Relaxed structures from a DFT study of the reaction N2H4* → 2 NH2* on Mo(321) precovered with 9.0 CO per nm²

They can include metastable forms and reference structures, such as a clean host or a free molecule. Learned potentials proposed many of the starting structures, and made any amorphous part.

A slab (C10Mo66O10), relaxed in rev-vdW-DF2 with the first 30 atoms held:
86
Lattice="9.9571 0 0 -1.9914 11.1768 0 0 0 25" pbc="T T F"
Mo 0 0 6
Mo 7.966 1.863 6
Mo 5.974 3.726 6
Mo 3.983 5.588 6
Mo 1.991 7.451 6
Mo 0 9.314 6
Mo 2.987 0.532 6.841
Mo 0.996 2.395 6.841
Mo 8.961 4.258 6.841
Mo 6.97 6.121 6.841
Mo 4.978 7.983 6.841
Mo 2.987 9.846 6.841
Mo 5.974 1.065 7.683
Mo 3.983 2.927 7.683
Mo 1.991 4.79 7.683
Mo 0 6.653 7.683
Mo 7.966 8.516 7.683
Mo 5.974 10.379 7.683
Mo 8.961 1.597 8.525
Mo 6.97 3.46 8.525
Mo 4.978 5.322 8.525
Mo 2.987 7.185 8.525
Mo 0.996 9.048 8.525
Mo -0.996 10.911 8.525
Mo 3.983 0.266 9.366
Mo 1.991 2.129 9.366
Mo 0 3.992 9.366
Mo 7.966 5.854 9.366
Mo 5.974 7.717 9.366
Mo 3.983 9.58 9.366
Mo 0.974 6.389 10.135
Mo 6.979 0.784 10.21
Mo 4.986 2.673 10.209
Mo 2.995 4.513 10.179
Mo -1.001 8.244 10.179
Mo 6.984 10.082 10.194
Mo 5.994 5.052 11.046
Mo 4 6.917 11.015
Mo 0.058 1.306 11.064
Mo 8.014 3.198 11.091
Mo 2.022 8.809 11.06
Mo 0.048 10.656 11.065
Mo 5.018 0.001 11.911
Mo 3.064 1.85 11.932
Mo 1.039 3.675 11.862
Mo -0.989 5.582 11.902
Mo 4.963 9.258 11.928
Mo 6.977 7.406 11.958
Mo 8.06 0.443 12.646
Mo 1.931 6.112 12.554
Mo 6.065 2.352 12.748
Mo 0.074 7.986 12.677
Mo 7.996 9.763 12.717
Mo 4.03 4.271 12.755
Mo 4.68 6.646 13.516
Mo 8.879 2.911 13.565
Mo 2.961 8.515 13.585
Mo 0.957 1.016 13.668
Mo 1.111 10.409 13.724
Mo 6.925 4.982 13.761
Mo 1.978 3.598 14.238
Mo 0.011 5.365 14.236
C 7.339 1.649 14.38
Mo 6.138 9.102 14.398
Mo 4.12 10.943 14.386
Mo 3.934 1.958 14.508
C 5.398 3.693 14.472
C 2.702 5.571 14.491
Mo 8.479 7.328 14.56
C 7.691 10.797 14.641
C 6.407 6.916 14.662
C 0.282 8.811 14.703
O 3.246 6.602 15.129
C 0.649 1.981 15.412
C 3.14 0.141 15.475
C 7.93 4.568 15.47
O 6.994 1.243 15.568
O 4.984 3.317 15.631
O 7.121 10.514 15.712
O 6.699 7.585 15.809
O -0.233 8.454 15.804
C 3.829 9.646 15.929
O 3.321 0.808 16.464
O 0.537 2.313 16.537
O 8.361 4.428 16.56
O 3.687 9.01 16.893
